Calculated properties

Calculations on Cu₃SeSCl₂ in No. 5 with PBEsol+U (remark: doubtful: it includes the strain energy of another functional's geometry) yield an alloy formation enthalpy from the I213 parent compounds Cu₃Se₂Cl₂ and Cu₃S₂Cl₂ of -1.176 meV atom⁻¹.